DFT results

Formula & Symmetry & Functional & Bulk elastic modulus [GPa] \\
\hline
AgZnInTe3 & C2221 & r²SCAN+rVV10 & 47 \\
Dy$_{3}$Pd$_{2}$Ge$_{3}$ & Cmcm & r2SCAN & 101 \\